First-principles data

We ran ωB97M-V/C-PCM//B3LYP-D4 with no outer waters on the complexation equilibrium [Al(C5H7O2)(H2O)4]²⁺ + C5H7O2⁻ ⇌ [Al(C5H7O2)2(H2O)2]⁺ + 2 H2O in water (ligand, in any protonation state: acetylacetonate) (remark: the same calculation in ωB97M-V/SMD missed its lab check) and found that its binding constant expressed as log10 K at 25 °C is 27.4. We ran LC-ωPBE-D3(BJ)/SMD//B3LYP-D4 with no outer waters on the aqueous equilibrium [Ru(H2O)6]³⁺ + H2P2O7²⁻ ⇌ [Ru(H2P2O7)(H2O)5]⁺ + H2O (ligand, in any protonation state: pyrophosphate) (remark: the same calculation in ωB97M-V/SMD missed its lab check; the method's mean absolute error on like measurements is 8.8 log units) and found that its binding constant expressed as log10 K at 25 °C is 20.4. When CH5N binding to [Ru(H2O)6]³⁺ in water (giving [Ru(CH5N)(H2O)5]³⁺ + H2O) (ligand, in any protonation state: methylamine) is calculated with ωB97M-V/SMD//B3LYP-D4 with 12 explicit outer waters (remark: this method missed its lab check; the method's mean absolute error on like measurements is 1.8 log units), the binding constant expressed as log10 K at 25 °C is 10.8 and the standard molar Gibbs energy of reaction at 25 °C is -61.7 kJ mol⁻¹. We ran ωB97M-V/SMD//B3LYP-D4 with no outer waters on the conversion of aqueous [Ni(H2O)6]²⁺ to [Ni(CN)(H2O)5]⁺ by uptake of CN⁻ and loss of H2O (ligand, in any protonation state: cyanide) (remark: this method missed its lab check; the method's mean absolute error on like measurements is 8.1 log units) and found that its binding constant expressed as log10 K at 25 °C is 12.0 and its standard molar Gibbs energy of reaction at 25 °C is -68.3 kJ mol⁻¹. When the aqueous equilibrium [Ba(H2O)9]²⁺ + C2H4O7P2⁴⁻ ⇌ [Ba(C2H4O7P2)(H2O)6]²⁻ + 3 H2O (ligand, in any protonation state: 1-hydroxyethane-1,1-diphosphonate) is calculated with ωB97M-V/SMD//B3LYP-D4 with no outer waters (remark: this method missed its lab check; the method's mean absolute error on like measurements is 8.1 log units), the binding constant expressed as log10 K at 25 °C is 17.3 and the standard molar Gibbs energy of reaction at 25 °C is -98.8 kJ mol⁻¹. When the reaction [Pt(H2O)4]²⁺ + C2H3N3 ⇌ [Pt(C2H3N3)(H2O)3]²⁺ + H2O in aqueous solution (ligand, in any protonation state: 1,2,4-triazole) is calculated with r2SCAN-D4/SMD//B3LYP-D4 with 12 explicit outer waters (remark: the same calculation in ωB97M-V/SMD missed its lab check; the method's mean absolute error on like measurements is 1.9 log units), the binding constant expressed as log10 K at 25 °C is 11.6. When the reaction [Au(H2O)2]⁺ + C6H5N3 ⇌ [Au(C6H5N3)(H2O)]⁺ + H2O in aqueous solution (ligand, in any protonation state: benzotriazole) is calculated with ωB97M-V/SMD//B3LYP-D4 with 12 explicit outer waters (remark: this method missed its lab check; the method's mean absolute error on like measurements is 1.8 log units), the binding constant expressed as log10 K at 25 °C is 8.5 and the standard molar Gibbs energy of reaction at 25 °C is -48.5 kJ mol⁻¹. We ran ωB97M-V/C-PCM//B3LYP-D4 with no outer waters on [Al(H2O)6]³⁺(aq) + C2O4²⁻(aq) ⇌ [Al(C2O4)(H2O)4]⁺(aq) + 2 H2O (ligand, in any protonation state: oxalate) (remark: the same calculation in ωB97M-V/SMD missed its lab check) and found that its binding constant expressed as log10 K at 25 °C is 35.1. We ran PBE0-D3(BJ)/SMD//B3LYP-D4 with 12 explicit outer waters on the complexation equilibrium [Ga(C2H4NO2)(H2O)4]²⁺ + C2H4NO2⁻ ⇌ [Ga(C2H4NO2)2(H2O)2]⁺ + 2 H2O in water (ligand, in any protonation state: glycinate) (remark: the same calculation in ωB97M-V/SMD missed its lab check; the method's mean absolute error on like measurements is 2.2 log units) and found that its binding constant expressed as log10 K at 25 °C is 9.5. When the conversion of aqueous [Mn(H2O)6]²⁺ to [Mn(C3H4N2)(OH)(H2O)4]⁺ by uptake of C3H3N2⁻ and loss of H2O (ligand, in any protonation state: imidazole) is calculated with LC-ωPBE-D3(BJ)/SMD//B3LYP-D4 with no outer waters (remark: the same calculation in ωB97M-V/SMD missed its lab check; the method's mean absolute error on like measurements is 8.8 log units), the binding constant expressed as log10 K at 25 °C is 10.3. We ran ωB97M-V/SMD//B3LYP-D4 with no outer waters on the reaction [Co(H2O)6]²⁺ + C3H4N2 ⇌ [Co(C3H4N2)(H2O)5]²⁺ + H2O in aqueous solution (ligand, in any protonation state: pyrazole) (remark: this method missed its lab check; the method's mean absolute error on like measurements is 8.1 log units) and found that its binding constant expressed as log10 K at 25 °C is 2.5 and its standard molar Gibbs energy of reaction at 25 °C is -14.4 kJ mol⁻¹. We ran r2SCAN-D4/SMD//B3LYP-D4 with no outer waters on the aqueous equilibrium [Au(H2O)2]⁺ + C3H2O4²⁻ ⇌ [Au(C3H3O4)(OH)]⁻ + H2O (ligand, in any protonation state: malonate) (remark: the same calculation in ωB97M-V/SMD missed its lab check; the method's mean absolute error on like measurements is 8.8 log units) and found that its binding constant expressed as log10 K at 25 °C is 17.5. When the conversion of aqueous [Fe(C2H3O2)(H2O)5]²⁺ to [Fe(C2H3O2)2(H2O)4]⁺ by uptake of C2H3O2⁻ and loss of H2O (ligand, in any protonation state: acetate) is calculated with PBE0-D3(BJ)/SMD//B3LYP-D4 with 12 explicit outer waters (remark: the same calculation in ωB97M-V/SMD missed its lab check; the method's mean absolute error on like measurements is 2.2 log units), the binding constant expressed as log10 K at 25 °C is 4.1. When the reaction [Cr(H2O)6]³⁺ + C3H3N2⁻ ⇌ [Cr(C3H4N2)(OH)(H2O)4]²⁺ + H2O in aqueous solution (ligand, in any protonation state: imidazole) is calculated with r2SCAN-D4/SMD//B3LYP-D4 with 12 explicit outer waters (remark: the same calculation in ωB97M-V/SMD missed its lab check; the method's mean absolute error on like measurements is 1.9 log units), the binding constant expressed as log10 K at 25 °C is 16.0. We ran PBE0-D3(BJ)/SMD//B3LYP-D4 with 12 explicit outer waters on complex formation in water ([ZnCl(H2O)5]⁺ + Cl⁻ ⇄ [ZnCl2(H2O)2] + 3 H2O) (remark: the same calculation in ωB97M-V/SMD missed its lab check; the method's mean absolute error on like measurements is 2.2 log units) and found that its binding constant expressed as log10 K at 25 °C is 4.1. We ran ωB97M-V/C-PCM//B3LYP-D4 with no outer waters on the aqueous equilibrium [Bi(H2O)8]³⁺ + SO4²⁻ ⇌ [Bi(SO4)(H2O)6]⁺ + 2 H2O (ligand, in any protonation state: sulfate) (remark: the same calculation in ωB97M-V/SMD missed its lab check) and found that its binding constant expressed as log10 K at 25 °C is 22.0.